Calculated properties

Within r2SCAN meta-GGA, tetragonal SrCoCuGe2 (I-4m2) is found to have a density of 6.477 g/cm³, a mean distance to the nearest neighbour of 2.594 Å, a lattice constant a of 4.187 Å, a lattice constant c of 10.40 Å and a mean distance from the Co site to its 4 nearest neighbours of 2.427 Å.
LuTaN2O (P21/c) was studied in r²SCAN0, where its calculated smallest direct gap equals 4.395 eV.
Within r2SCAN meta-GGA, a sheet of Sn2GeSe6 (-0.5% biaxial strain in its plane) is found to have an electron affinity of 5.45 eV.
PdIn (Pm-3m) was studied in WC, where its density of states within about 0.2 eV of the Fermi level equals 0.367 states/eV per atom and its mean Fermi velocity equals 9.581 10⁵ m/s.
trigonal CaSn2S3 (P-3m1) was studied in DFT-LDA, where its calculated band gap equals 0.41 eV.
Within HSE06+D3(BJ), monoclinic HfZrVTe6 (Cm) (collinear AFM, moments changing sign from one (001) plane to the next) is found to have a calculated band gap of 0.00 eV.
monoclinic ZrTiO4 (zirconium titanate) (P2_1) (under +1.12% shear between [010] and [001]) was studied in r2SCAN meta-GGA, where its mean distance to the nearest neighbour equals 1.967 Å, its shortest distance from Ti to its first shell of neighbours equals 1.835 Å and its longest distance from Ti to its first shell of neighbours equals 2.291 Å.
Within HSE06 hybrid DFT, tetragonal LaCuOS (lanthanum copper oxysulfide) (P4/nmm) (in the LaCuOSe lattice) is found to have a calculated smallest direct gap of 2.725 eV and a hole mass (harmonic mean over directions) of 0.854 m_e. When unstrained LaCuOS (ZrCuSiAs type, P4/nmm) is measured, the band gap is 3.1 eV (direct).
orthorhombic TaMoIr2Co4 (Cmmm) (uniaxial strain ∥ [001]: +1.5%) was studied in PET-OMat-S (machine-learned potential), where its volume equals 13.0 Å³/atom.
tetragonal FeCuGa2 (P4/mmm) (uniaxial strain ∥ [001]: -2.4%) was studied in DFT (PBEsol), where its mean transverse strain equals 1.013 %.
Within LDA+U, ilmenite-type CuVO3 (R-3) is found to have a volume of 9.6 Å³/atom.
trigonal Nb2Ti3V4 (P-3m1) was studied in SevenNet-l3i5 (machine-learned potential) (remark: doubtful: it relaxed to a cell whose proportions differ from the given one's by over 8%), where its energy of formation equals 0.01 eV/atom.